bare Cu(111) surface, reaction HfCp(NMe2)3 → C11H22HfN3* + H* (by C-H scission; HfCp(NMe2)3 = (cyclopentadienyl)tris(dimethylamido)hafnium) at a full inhibitor layer of 1,3-dimethylimidazol-2-ylidene (bound by IMe → C5H7N2* + ½ H2; 3.4 per nm²), less one molecule per cell,, 1.48 nm² cell / optB88-vdW//r2SCAN+rVV10 (remark: not checked against measurements; a product has no bond to the surface, and might desorb; the inhibitors move aside, over an unknown barrier) / reaction energy (from the separated reactants to the adsorbed products): 0.34 eV
gas-phase dissociative electron attachment e⁻ + Si(NMe2)2(OEt) → Si(NMe2)(OEt) + NMe2⁻ / PBE0-D3(BJ)//ωB97X-D3(BJ) (remark: not checked against measurements) / thermochemical threshold energy at 0 K: 1.51 eV
LaNiGa (#14), r2SCAN structure, axes a < b < c / r2SCAN + SOC / mean Fermi velocity: 2.96 ×10⁵ m/s
O-site vacancy in amorphous quaternary In–Ga–Zn–O, In:Ga:Zn = 2:3:1, mean over 3 sites with 2 In + 1 Ga + 1 Zn around the O site / HSE06 (remark: a learned potential made the glass; not checked against measurements) / lowest single-hop barrier (charge +2, the vacancy moves): 0.76 eV
amorphous In-Zn oxide (In:Zn = 1:3), O atom (bonded to 2 In and 1 Zn; 3.93 Å from the defect) at an O vacancy holding one H (charge -1; as H on metal; the missing O was bonded to 1 In and 3 Zn; nearest metals Zn at 1.9 Å, Zn at 2.0 Å, Zn at 2.1 Å, In at 2.1 Å and Zn at 3.0 Å) / HSE06 on r2SCAN geometries (remark: such values missed their lab check; a learned potential made the glass; it may ionize in a larger cell; metals trap two of the electrons, and in HSE06 such forms are almost never as stable as charge +1) / quadrupole coupling C_Q of ¹⁷O: 4.17 MHz
the reaction Zr(CH2)(CH3)* → Zr(CH3)* + CH2* on Si-terminated ZrSi2(021) (axes c < a < b) / harmonic transition-state theory on RPBE//rev-vdW-DF2 (remark: the barrier may be too low, as DFT didn't follow the whole path) / log10 of the forward rate constant in s⁻¹ (200 °C): 1.8 / log10 of the forward rate constant in s⁻¹ (300 °C): 3.7 / log10 of the forward rate constant in s⁻¹ (400 °C): 5.1 / log10 of the backward rate constant in s⁻¹ (300 °C, per site at unit coverages): 5.2
CH<sub>2</sub>CCHCCH on the (111) surface of molybdenum / rev-vdW-DF2 (remark: this method missed its lab check on binding energies) / harmonic free energy of adsorption at 10 Pa (200 °C): -3.82 eV / harmonic free energy of adsorption at 10 Pa (300 °C): -3.49 eV / harmonic free energy of adsorption at 10 Pa (400 °C): -3.17 eV
gaseous CrF3, name: chromium trifluoride / r2SCAN-D4//ωB97X-D3(BJ) (remark: not checked against measurements) / vertical ionization energy: 11.05 eV / adiabatic ionization energy: 10.84 eV / vertical electron affinity: 1.07 eV / adiabatic electron affinity: 2.04 eV / anion vertical detachment energy: 3.12 eV
Si<sub>32</sub>P<sub>4</sub>O<sub>74</sub> model of phosphosilicate glass with one phosphorus atom per eight silicon atoms, reaction P-O + H2 → P-H + H-O of one molecule with one P-O bond, at one 1.58 Å bond picked for a low product, with the attacked P bonded to 4 O, and the leaving O to 1 P and 1 Si at an angle of 147° to the bond / r2SCAN on r2SCAN+rVV10 geometries (remark: the same calculation in r2SCAN+rVV10 missed its lab check on reaction energies; the glass is a bond-switching model) / reaction energy (from the free gas and the empty glass, negative if favourable): -0.06 eV
Al on free-standing graphene with a quadruple vacancy formed by removing one C and its three nearest neighbours / r2SCAN+rVV10 (remark: not checked against measurements; leaving the opening costs more) / barrier to pass through the sheet from where it lands: 0.69 eV / barrier to pass through the sheet from its deepest site: 0.76 eV
amorphous InGaZnO<sub>4</sub> surface with an OH density of 6.9 nm⁻², reaction O-[C3H9Si]* + MoO2Cl2 → O-MoO2Cl* + [C3H9Si]Cl at a full inhibitor layer of (dimethylamino)trimethylsilane (bound by SiMe3(NMe2) + H* → SiC3H9* + C2H7N; 3.4 per nm²), 1.16 nm² cell, gas at 10 Pa / transition-state theory on HSE06-D3(BJ)//r2SCAN+rVV10 (remark: not checked against measurements; one patch of a glass that a learned potential made; the slab has a lower form; with estimated vibrations) / Arrhenius activation energy of the reaction from the adsorbed state (400 °C): 2.09 eV / log10 of the rate constant of the reaction from the adsorbed state in s⁻¹ (400 °C): -5.4 / log10 of the reverse rate constant in s⁻¹ (400 °C): 9.8 / log10 of the reaction probability per collision (400 °C): -19.8
RuCp adsorbed on Ru/Si-terminated CsCl-type RuSi(110) / rev-vdW-DF2 / net Bader charge on the adsorbate: -0.10 e / work function change on adsorption (one adsorbate per 0.97 nm²): -0.91 eV / highest harmonic wavenumber of the adsorbate: 3156 cm-1
gas-phase formation of AlH(CH<sub>3</sub>)Cl and BCl<sub>2</sub>CH<sub>3</sub> from AlH(CH<sub>3</sub>)<sub>2</sub> and BCl<sub>3</sub> via ligand exchange / transition-state theory with Eckart tunneling on ωB97M-V//ωB97X-D3(BJ) (remark: not checked against measurements; overstated, as the saddle lies below the reactants) / log10 of the rate constant in cm³ molecule⁻¹ s⁻¹ (100 °C, high-pressure limit): -15.9 / log10 of the rate constant in cm³ molecule⁻¹ s⁻¹ (200 °C, high-pressure limit): -15.6 / log10 of the rate constant in cm³ molecule⁻¹ s⁻¹ (300 °C, high-pressure limit): -15.4 / log10 of the rate constant in cm³ molecule⁻¹ s⁻¹ (400 °C, high-pressure limit): -15.2
gas-phase electron-impact dissociative ionization RhCl(NH<sub>2</sub>) + e⁻ → NH<sub>2</sub>⁺ + RhCl + 2e⁻ / r2SCAN-D4//ωB97X-D3(BJ) (remark: not checked against measurements; a ground state's spin is unsure) / thermochemical threshold energy at 0 K: 13.67 eV
hydroxylated m-ZrO<sub>2</sub>(-111) surface (4.5 bridging OH/nm²), inhibitor layer of butanethiol (bound by BuSH + OH* → C4H9S* + H2O), 1.33 nm² cell / rev-vdW-DF2//r2SCAN+rVV10 (remark: r2SCAN+rVV10 missed its lab check on layers' densities and losses) / reaction energy per added molecule (from 0 to 0.8 per nm²): -0.32 eV / reaction energy per added molecule (from 0.8 to 1.5 per nm²): -0.30 eV / reaction energy per added molecule (from 1.5 to 2.3 per nm²): -0.34 eV / reaction energy per added molecule (from 2.3 to 3 per nm²): 0.03 eV / reaction energy per added molecule (from 3 to 3.8 per nm²): 0.23 eV
Cl on O's site in a stack of amorphous Al<sub>2</sub>O<sub>3</sub> between Mo(110) electrodes, 1.8 Å from the electrode's outer plane at interface 1, at a site bonded to 1 Al + 3 Mo, 8.9×10¹³ per cm² / PBEsol (remark: one site in one model; includes another atom's leaving its site) / number of Bader electrons that the electrode gains from the defect: 0.38 / Bader charge of the Cl atom: -0.63 e
gaseous GeCl3(OiPr)⁻, doublet, anion of: trichloro(isopropoxy)germane / ωB97X-D3(BJ) / highest Hirshfeld spin population on one Cl atom: 0.23 / Hirshfeld spin population on the isopropoxo ligand: 0.04
oxygen monovacancy in the near-interface region of nitrogen-incorporated SiO<sub>2</sub> on the 4H-SiC polar faces, 4.6 Å into the amorphous SiO2 from interface 1, the Si face, (0001), of 4H-SiC against nitrided SiO2, at a site bonded to 2 Si / TASK (remark: one site in one model; a metastable level in HSE06; the same calculation in HSE06 missed its lab check) / transition level above valence band of 4H-SiC (+2/+1): 0.10 eV
amorphous indium gallium zinc oxide with an atomic ratio of In:Ga:Zn = 5:1:6, O atom (neighbours Zn at 1.89 Å (which has 4 O), Zn at 1.91 Å (4 O), Zn at 2.07 Å (3 O), In at 2.21 Å (7 O); 2.88 Å from the defect) at an O vacancy (charge 0; the missing O was bonded to 1 In and 3 Zn; nearest metals In at 1.5 Å, Zn at 1.5 Å, Zn at 2.4 Å, Zn at 2.9 Å and In at 3.5 Å), 1 eV broadening, energy scale calibrated to ZnO's measured peak / LAK with a full core hole on r2SCAN geometries (remark: not checked against measurements; a learned potential made the glass; it may ionize in a larger cell) / peak cross-section of the O K-edge absorption (1st of 3 peaks): 1.11 Mb / peak cross-section of the O K-edge absorption (2nd of 3 peaks): 0.68 Mb / peak cross-section of the O K-edge absorption (3rd of 3 peaks): 0.44 Mb
elementary step CH<sub>3</sub>NC* + O* → CH<sub>2</sub>NC* + OH* on Co(0001) / harmonic transition-state theory on RPBE//rev-vdW-DF2 / log10 of the forward rate constant in s⁻¹ (200 °C, per site at unit coverages): -2.7 / log10 of the forward rate constant in s⁻¹ (300 °C, per site at unit coverages): -0.3 / log10 of the forward rate constant in s⁻¹ (400 °C, per site at unit coverages): 1.4 / log10 of the backward rate constant in s⁻¹ (300 °C, per site at unit coverages): 8.2
Pca2₁ ZrO<sub>2</sub> with In on 6.25% and Nb on 6.25% of the cation sites, stress-free, one quasi-random Zr28In2Nb2O64 cell, uniform polarization reversal with the polar and spacer layers swapping roles / HSE06 on r2SCAN+rVV10 geometries (remark: not checked against measurements; may be too low, as this method's own top may lie elsewhere; another path to the same state is lower) / switching barrier: 32.8 meV per formula unit
gas-phase electron-impact dissociative ionization e + HfCl<sub>2</sub>Br → HfClBr⁺ + Cl + 2e / B2GP-PLYP-D3(BJ)//ωB97X-D3(BJ) (remark: not checked against measurements) / thermochemical threshold energy at 0 K: 12.60 eV
amorphous SiO2 with 4.1 F per nm², reaction SiMe3(NMe2) → SiMe3* + NMe2* (opening one of the surface's Si-O bonds; SiMe3(NMe2) = (dimethylamino)trimethylsilane), 1.45 nm² cell / rev-vdW-DF2//r2SCAN+rVV10 (remark: not checked against measurements; one patch of a glass that a learned potential made; the slab has a lower form) / reaction energy (from the separated reactants to the adsorbed products, with the surface annealed): -1.08 eV
B- and P-doped silica glass with B:P:Si = 3:2:14 (simulated as Si<sub>28</sub>B<sub>6</sub>P<sub>4</sub>O<sub>75</sub>), one Ne atom, at one cell's bottleneck, in a ring of 5 Si, 1 B, 1 P and 7 O atoms, centred 2.25 Å from the nearest atom of the undisturbed glass, closest contact Ne to B 2.47 Å / r2SCAN+rVV10 (remark: not checked against measurements; the glass is a bond-switching model) / barrier to permeation (highest point of the easiest path through the glass, relative to the free gas): 0.18 eV / barrier to diffusion (highest point of the easiest path through the glass, relative to the lowest site): 0.34 eV / zero-point correction to the barrier to permeation: 0.02 eV
monoclinic HfO<sub>2</sub>, silicon substitutional on oxygen (Si<sub>O</sub>), on the 4e site with 3 Hf + 1 O neighbours at a mean 2.19 Å / r2SCAN with HSE06 band edges (remark: an unsure finite-size correction; the host's gap may be too narrow) / transition level above valence band (+6/+4): 2.51 eV / transition level below conduction band (+6/+4): 3.17 eV / transition level above valence band (+4/+2): 3.24 eV / transition level below conduction band (+4/+2): 2.44 eV
Co–NO bond cleavage in gas-phase Co(NO) / PBE0-D3(BJ)//ωB97X-D3(BJ) (remark: not checked against measurements; the double hybrid and the other functionals disagree; a ground state's spin is unsure; lacks the spin-orbit correction) / bond dissociation energy at 0 K: 1.31 eV
amorphous Si<sub>3</sub>N<sub>4</sub>, surface groups: 4.3 NH<sub>2</sub>/nm² + 4.3 NH/nm², bis(ethylbenzene)molybdenum adsorbed on a full inhibitor layer of acetic acid (bound by AcOH + NH2* → C2H3O2* + NH3; 4.3 per nm²), less one molecule per cell,, 1.16 nm² cell, gas at 10 Pa / transition-state theory on optB88-vdW//r2SCAN+rVV10 (remark: not checked against measurements; one patch of a glass that a learned potential made; the slab has a lower form; with estimated vibrations) / log10 of the equilibrium fractional coverage by the intact molecule, ignoring reactions (250 °C): -2.5
the reaction Ni(cyclo[C(CHCH3)CHCHCHCH])(EtCp)* → Ni(EtCp)* + cyclo[C(CHCH3)CHCHCHCH]* on Ni-terminated δ-Ni2Si(100) (axes b < a < c) / rev-vdW-DF2 (remark: the saddle has no imaginary mode on a rigid slab; the barrier may be too low, as DFT didn't follow the whole path) / Ni-C distance in the transition state (breaking bond): 2.34 Å / net Bader charge on the adsorbate in the transition state: -0.58 e / zero-point correction to the forward barrier: -0.05 eV
bare RuAl (110) substrate, surface Ru atom (bonded to 6 Al and 4 Ru, and to O and Mo of the adsorbate; level with the adsorbate-free surface's top heavy atom) beside intact adsorbed MoO2Cl2, coverage 1.00 per nm² / r2SCAN ΔSCF on r2SCAN+rVV10 geometries (remark: its lab check passed, but had no case like this; partly dissociated, with a bond stretched by over 18%; at best metastable, as a reacted form is lower) / core-level Ru 3d5/2 binding-energy shift (relative to the substrate's own line): 0.55 eV / initial-state part of the Ru 3d5/2 shift (relative to the substrate's own line): 0.60 eV / final-state (screening) part of the Ru 3d5/2 shift (relative to the substrate's own line): -0.05 eV
intermediate in the aqueous oxidation of the Si-Si bond of SiH-Si under the dimer of a nine-atom cage cut from Si(100) and capped with H (a cluster model of silicon) by H2O2, 3 further explicit waters, etchant at 1 mol/L, multistep oxidation; at this point: with the bond whole / B3LYP-D4/C-PCM / Si-Si distance (bond to the leaving group): 2.374 Å
otherwise H-covered (0001) surface of 4H-SiC, reaction SiH3Cl(g) → SiH3* + Cl* (dissociative adsorption) at two neighbouring top atoms (bare Si and bare Si), 0.98 nm² cell / r2SCAN+rVV10 (remark: its electronic state is in doubt) / zero-point correction to the activation barrier (from the adsorbed state): -0.03 eV / zero-point correction to the transition-state energy (relative to the separated reactants): -0.01 eV / zero-point correction to the adsorption energy before reaction: 0.02 eV / zero-point correction to the reaction energy (from the separated reactants to the product): 0.05 eV
single zirconium adatom on a suspended hexagonal SiO<sub>2</sub> bilayer without defects, where it lands / r2SCAN+rVV10 / Bader charge of Zr: 0.78 e / Hirshfeld moment of Zr: 2.21 μB / net spin moment: 2 μB / shortest Zr-O distance: 2.55 Å / shortest Zr-Si distance: 3.17 Å